First-principles data

With rev-vdW-DF2//r2SCAN+rVV10, we obtain for the reaction Ru(tmm)(CO)3 → Ru(tmm)(CO)2* + CO* (Ru(tmm)(CO)3 = tricarbonyl(trimethylenemethane)ruthenium) at a full inhibitor layer of trimethoxy(propyl)silane (bound by Si(nPr)(OMe)3 → SiC5H13O2* + CH2O* + ½ H2; 2.0 per nm²) on bare W(110) (1.48 nm² cell) (remark: not checked against measurements; other bonds change too; the inhibitors move aside, over an unknown barrier; the top may be a constrained point on the way into the layer) a transition-state energy relative to the separated reactants of 1.59 eV and a change in transition-state energy on inhibition, inhibited minus uninhibited, most favourable site on each surface of 6.51 eV. Calculations on the gas-phase dissociative electron attachment e⁻ + RhCp(CO)(PMe3) → Rh(CO)(PMe3) + Cp⁻ with ωB97M-V//ωB97X-D3(BJ) (remark: not checked against measurements) yield a 0 K thermochemical threshold energy of 1.82 eV. With r2SCAN-D4//ωB97X-D3(BJ), we obtain for the gas-phase dissociation Ti(NEt2) → Ti + NEt2 (remark: not checked against measurements; a ground state's spin is unsure) a 0 K bond dissociation energy of 3.48 eV. Calculations on the etch step (*Ge)3GeF + HF(g) → (*Ge)2GeF2 + *GeH (HF breaking the Ge-Ge back bond) on (111) surface of germanium with every outermost atom terminated by a single hydrogen atom (A_cell = 1.25 nm²) with transition-state theory on r2SCAN+rVV10 (remark: this method missed its lab check on barriers) yield a log10 of the reaction rate per free site in s⁻¹ from the gas phase at 1 Torr and 25 °C of -20.9, a log10 of the reaction rate per free site in s⁻¹ from the gas phase at 1 Torr and 250 °C of -10.7, a log10 of the reaction rate per free site in s⁻¹ from the gas phase at 1 Torr and 600 °C of -5.2, a log10 of the rate constant in s⁻¹ for reaction from the adsorbed state at 25 °C of -18.4, a log10 of the rate constant in s⁻¹ for reaction from the adsorbed state at 250 °C of -5.2 and a log10 of the rate constant in s⁻¹ for reaction from the adsorbed state at 600 °C of 1.8. Calculations on MoBr₄* dissociation to MoBr₃* + Br* on Br/Mo(110) with an initial coverage of 5.3 Br atoms/nm² (slab cell with a surface area of 1.12 nm²) with rev-vdW-DF2 (remark: this method missed its lab check on clean surfaces' barriers; it may split as it lands; the barrier may be too high, as the path starts above the reactants' lowest state; no saddle, and the path may rise further) yield a proposed-path barrier height above the adsorbed initial state of 0.45 eV. Calculations on gaseous V(OiPr)⁺ (quartet, cation of: isopropoxovanadium) with ωB97X-D3(BJ) yield an energy of zero-point vibrations of 2.675 eV. With r2SCAN+rVV10, we obtain for zinc blende Zn0.67Mg0.33O with uncompensated vacancies on 2.08% of the O sites (fully relaxed, single Zn₃₂Mg₁₆O₄₇ SQS) (remark: not checked against measurements) an E − E_wz of 26.7 meV per formula unit. With rev-vdW-DF2, we obtain for WOF₃/t-WSi₂(112) (Si-terminated) (remark: some starts fell apart, so it may be short-lived) a d_min(W_ads-W_surf) of 2.53 Å, a closest W(ads)–Si(surf) contact of 2.66 Å, a closest F(ads)–Si(surf) contact of 1.76 Å, a closest O(ads)–Si(surf) contact of 1.72 Å, a longest W–F bond in the adsorbed species of 2.24 Å and a length of the W–O bond in the adsorbed state of 1.87 Å. With HSE06 on r2SCAN+rVV10 geometries, we obtain for Y-doped tetragonal (P42/nmc) ZrO₂ with Y on 6.25% of cation sites and compensating vacancies on 1.56% of O sites (in-plane lattice fixed to the polar phase's (001) plane at +2% biaxial strain, most stable orientation of this phase, one Zr₃₀Y₂O₆₃ special quasirandom structure) (remark: not checked against measurements; the tetragonal cell is distorted, and is tetragonal only on average) a highest occupied level relative to that of the polar Pca2_1 film, aligned at the anions of -0.07 eV and a lowest unoccupied level relative to that of the polar Pca21 film, aligned at the anions of 0.70 eV. Calculations on the reaction Al(C2H5)(acac)* → Al(acac)* + C2H5* on Al-terminated θ-CuAl2(001) (acac: acetylacetonate) with harmonic transition-state theory on optB88-vdW//rev-vdW-DF2 (remark: the same calculation in rev-vdW-DF2 missed its lab check on barriers; the surface itself rearranges) yield a log10 of the reverse rate constant in s⁻¹ at 300 °C, per site at unit coverages of 8.2. Calculations on a single Ti atom on free-standing graphene with a one-ring six-atom hole with RPBE on r2SCAN+rVV10 geometries (remark: the same calculation in r2SCAN+rVV10 missed its lab check) yield a −ΔE_ads at the most stable site, relative to the free atom of 8.56 eV and a most favorable site energy, adatom on the perfect sheet as reference of -7.43 eV. Calculations on gaseous AlCl3(C2H4) (name: trichloro(ethylene)aluminium) with ωB97M-V//ωB97X-D3(BJ) (remark: DFT may falsely share the charge between the ion's pieces) yield a change in cation energy upon optimization from the neutral structure to loosely bound fragments of -1.08 eV. Calculations on an O atom (bonded to 2 In, 1 Ga and 1 Zn; to 1 In, 1 Ga and 1 Zn without the defect; 2.81 Å from the defect) at an O vacancy (charge 0; the missing O was bonded to 1 In, 1 Ga and 1 Zn; nearest metals Ga at 1.5 Å, Zn at 1.7 Å, In at 2.4 Å, Zn at 3.2 Å and In at 3.7 Å) in amorphous InGaZnO_x (In/Ga/Zn molar ratio 5/1/6) with HSE06 on r2SCAN geometries (remark: such values missed their lab check; a learned potential made the glass) yield a ¹⁷O QCC (C_Q) of -3.40 MHz. With optB88-vdW//rev-vdW-DF2, we obtain for the decomposition of chemisorbed or physisorbed CH₂CHCH to surface-bound CH₂CCH and H on Al/Rh-terminated RhAl(110) (remark: not checked against measurements) a surface reaction energy ΔE, each adsorbate in its own cell of -0.33 eV. Calculations on SiGe (F-43m) with Sb on 6.25% of the Si sites (1.5×10²¹ cm⁻³) (ordered alloy, periodic array of neutral dopants, at the undoped r2SCAN lattice, no spin-orbit coupling) with TASK on r2SCAN geometries (remark: the same calculation in HSE06 missed its lab check) yield a calculated bandgap shift of the undoped host with the same number of added electrons and a uniform compensating background of -0.048 eV. With r2SCAN+rVV10//rev-vdW-DF2, we obtain for the reaction CHCHCC* → CHCCC* + H* on Al-terminated Al3Ta(110) (remark: the same calculation in rev-vdW-DF2 missed its lab check; the surface itself rearranges) an intrinsic activation energy of the surface step, from the adsorbed reactant of 2.11 eV.